amorphous indium gallium oxide with an atomic In:Ga ratio of 1:2, Ga atom (bonded to 5 O; 3.79 Å from the defect) at an O vacancy holding two H (charge 0; as two H on metals; the missing O was bonded to 4 Ga; nearest metals Ga at 1.6 Å, Ga at 2.1 Å, Ga at 2.3 Å, Ga at 2.3 Å and Ga at 3.2 Å) by LAK on r2SCAN geometries (remark: such values missed their lab check; a learned potential made the glass) -> gallium-71 quadrupolar coupling C_Q -14.6 MHz
amorphous indium gallium oxide with an atomic In:Ga ratio of 1:5, Ga atom (bonded to 4 O; 1.62 Å from the defect) at an O vacancy holding one H (charge -1; as H on metal; the missing O was bonded to 3 Ga; nearest metals Ga at 1.6 Å, In at 1.8 Å, Ga at 2.1 Å, Ga at 3.1 Å and Ga at 3.4 Å) by LAK on r2SCAN geometries (remark: such values missed their lab check; a learned potential made the glass; metals trap two of the electrons, and in HSE06 such forms are almost never as stable as charge +1) -> gallium-71 quadrupolar coupling C_Q -21.5 MHz
amorphous In-Ga-Zn oxide (In:Ga:Zn = 2:1:1), Ga atom (bonded to 4 O at 1.83 to 1.87 Å), defect-free, quenched sample 1 by r2SCAN (remark: such values missed their lab check; a learned potential made the glass) -> gallium-71 quadrupolar coupling C_Q 14.4 MHz, η (EFG) 0.53
amorphous InGaZnO4 of low density (4.75 g/cm³), Ga atom (bonded to 4 O at 1.80 to 1.87 Å), defect-free, quenched sample 1 by HSE06 on r2SCAN geometries (remark: such values missed their lab check; a learned potential made the glass; the sign means little, as η is near 1) -> gallium-71 quadrupolar coupling C_Q -12.4 MHz
amorphous Ga2O3 (a-Ga2O3), Ga atom (bonded to 5 O; 2.67 Å from the defect) at interstitial H (charge -1; as a hydroxyl; nearest metals Ga at 2.5 Å, Ga at 2.6 Å, Ga at 2.6 Å, Ga at 2.7 Å and Ga at 3.0 Å) by HSE06 on r2SCAN geometries (remark: such values missed their lab check; a learned potential made the glass; metals trap two of the electrons, and in HSE06 such forms are almost never as stable as charge +1) -> gallium-71 quadrupolar coupling C_Q -16.0 MHz
a-InGaZnO (In:Ga:Zn = 2:3:1), Ga atom (bonded to 5 O; 3.93 Å from the defect) at an O vacancy holding one H (charge +1; as H on metal; the missing O was bonded to 2 In and 1 Ga; nearest metals Ga at 1.7 Å, In at 2.1 Å, In at 3.3 Å, In at 3.5 Å and Ga at 3.6 Å) by r2SCAN (remark: such values missed their lab check; a learned potential made the glass) -> gallium-71 quadrupolar coupling C_Q 14.1 MHz, η (EFG) 0.34
amorphous gallium zinc oxide with an atomic Ga:Zn ratio of 1:1, Ga atom (bonded to 4 O at 1.83 to 1.92 Å) (the higher in coupling of 2 such), quenched sample no. 2, free of defects by r2SCAN (remark: such values missed their lab check; a learned potential made the glass) -> gallium-71 quadrupolar coupling C_Q 18.6 MHz, η (EFG) 0.53
amorphous In-Ga-Zn oxide (In:Ga:Zn = 1:4:1), Ga atom (bonded to 5 O; 2.44 Å from the defect) at interstitial H (charge -1; as a hydroxyl; nearest metals Ga at 2.4 Å, Ga at 2.4 Å, Ga at 2.5 Å, In at 2.7 Å and In at 2.9 Å) by LAK on r2SCAN geometries (remark: such values missed their lab check; a learned potential made the glass; metals trap two of the electrons, and in HSE06 such forms are almost never as stable as charge +1; includes a lasting rearrangement of the glass) -> gallium-71 quadrupolar coupling C_Q 22.8 MHz